With transition-state theory on ωB97M-V//r2SCAN+rVV10, we obtain for the reaction [C7H18NO2Si]* + Ru(tmm)(CO)3 → [C7H18NO2Si]Ru(tmm)(CO)2* + CO (Ru(tmm)(CO)3 = tricarbonyl(trimethylenemethane)ruthenium) at a full inhibitor layer of (3-aminopropyl)triethoxysilane (bound by APTES + H* → SiC7H18NO2* + C2H6O; 0.7 per nm²) on amorphous SiO2 with a methylated surface, used as a model of SiOCH, having 2.8 Si-CH3 and 1.4 OH per square nanometer (1.45 nm² slab cell, gas phase at 10 Pa) (remark: not checked against measurements; an unconfirmed saddle; one patch of a glass that a learned potential made; the slab may have a lower form; with estimated vibrations) a lg(r_net / s⁻¹) per site, competing pathways excluded, T = 150 °C of -14.9, a lg(r_net / s⁻¹) per site, competing pathways excluded, T = 250 °C of -12.1 and a lg(r_net / s⁻¹) per site, competing pathways excluded, T = 350 °C of -10.3.

Calculations on the reaction [C6H6N]* + MoCp2H2 → H* + [C6H6N]MoH(C5H5)2* (MoCp2H2 = bis(cyclopentadienyl)dihydridomolybdenum) at a full inhibitor layer of aniline (bound by aniline → C6H6N* + ½ H2; 2.7 per nm²) on W(110) (clean surface) (1.48 nm² slab cell, gas phase at 10 Pa) with transition-state theory on optB88-vdW//r2SCAN+rVV10 (remark: not checked against measurements; from a constrained structure, not a true saddle; the product can fall back, so it assumes a further step that takes 1 s; the true top may be higher; with estimated vibrations) yield a lg(r_net / s⁻¹) per site, competing pathways excluded, T = 150 °C of -8.3, a lg(r_net / s⁻¹) per site, competing pathways excluded, T = 250 °C of -8.9 and a lg(r_net / s⁻¹) per site, competing pathways excluded, T = 350 °C of -9.7.

With transition-state theory on HSE06-D3(BJ)//r2SCAN+rVV10, we obtain for the reaction O-[C3H9Si]* + HfCl4 → O-HfCl3* + [C3H9Si]Cl at a full inhibitor layer of (dimethylamino)trimethylsilane (bound by SiMe3(NMe2) + H* → SiC3H9* + C2H7N; 3.1 per nm²) on hydroxylated m-HfO2(-111) (2.3 terminal OH/nm², 2.3 bridging OH/nm²) (1.31 nm² slab cell, gas phase at 10 Pa) (remark: not checked against measurements; a higher saddle may lie on the way; with estimated vibrations) a lg(r_net / s⁻¹) per site, competing pathways excluded, T = 150 °C of -24.2, a lg(r_net / s⁻¹) per site, competing pathways excluded, T = 250 °C of -19.9 and a lg(r_net / s⁻¹) per site, competing pathways excluded, T = 350 °C of -16.9.

With transition-state theory on r2SCAN+rVV10, we obtain for the reaction C4H10N* → C4H9N + H* at a full inhibitor layer of butylamine (bound by BuNH2 → C4H10N* + ½ H2; 5.6 per nm²) on TiN(100) (clean surface) (supercell area of 1.78 nm²) (remark: this method missed its lab check on layers' densities and losses) a lg(r_net / s⁻¹) per site, competing pathways excluded, T = 150 °C of -8.7, a lg(r_net / s⁻¹) per site, competing pathways excluded, T = 250 °C of -3.4, a lg(r_net / s⁻¹) per site, competing pathways excluded, T = 350 °C of 0.1 and a lg(r_net / s⁻¹) per site, competing pathways excluded, T = 450 °C of 2.6.